Calculated properties

α-cristobalite SiO₂(101), θ(F) = 4.9 nm⁻², ligand transfer F* + SiHCl(CH3)2 → H* + SiFCl(CH3)2, which hands H to a top Si atom (originally bonded to 3 O and 1 F), 1.63 nm² cell
functional: ωB97M-V//r2SCAN+rVV10 with a CCSD(T) cluster correction
remark: r2SCAN+rVV10 missed its lab check on barriers
activation energy from the adsorbed state: 1.99 eV
energy of the transition state relative to the isolated reactants: 1.59 eV
reverse activation energy from the adsorbed products: 2.01 eV
max_(i<j) (Ej − Ei) along the reaction path, including desorption: 1.99 eV

hydrogen-passivated germanium (111) surface, reaction SnCl2(g) + H* → SnHCl2* (insertion in a surface bond) at a surface Ge atom, 1.25 nm² cell
functional: HSE06-D3(BJ)//r2SCAN+rVV10 with a CCSD(T) cluster correction
remark: not checked against measurements
activation energy from the adsorbed state: 1.44 eV
apparent activation energy (TS relative to the separated reactants): 0.85 eV
activation energy of the reverse reaction: 1.58 eV
ΔE‡_overall, largest rise from any state to a subsequent one: 1.44 eV

amorphous Si3N4 with 4.3 F and 4.3 NH per nm², etch step (*N)3SiF + H(g) → (*N)2SiHF + *N• (H• breaking the Si-N back bond, from the Si side), at a site with one Si that starts bonded to F at 1.58, N at 1.73, N at 1.77 and N at 1.80 Å, whose 1.80 Å bond breaks, 1.16 nm² cell
functional: HSE06-D3(BJ)//r2SCAN+rVV10
remark: this method missed its lab check on barriers; a lower path may exist; its edge-sharing tetrahedra may be unusually reactive; one patch of a glass that a learned potential made; one site of one small amorphous model; semilocal DFT tends to lower or remove radicals' barriers; the surface is metastable, as it has a lower form
activation energy from the adsorbed state: 0.48 eV
E(TS) − E(separated reactants): 0.51 eV
reverse barrier height: 0.91 eV
effective activation energy Ea,eff (greatest rise from any state to any later state): 0.51 eV

Si(001)-(2×1):H surface, apart from the reacting sites, reaction Si4H10(g) → Si2H5* + Si2H5* (dissociative adsorption) at neighbouring atoms of two dimers in one row (bare Si and bare Si), 2.36 nm² cell
functional: rev-vdW-DF2//r2SCAN+rVV10
remark: r2SCAN+rVV10 missed its lab check on barriers; a barrierless path may exist
activation energy from the adsorbed state: 0.32 eV
apparent activation energy (TS relative to the separated reactants): -0.57 eV
activation energy of the reverse reaction: 2.21 eV
ΔE‡_overall, largest rise from any state to a subsequent one: 0.32 eV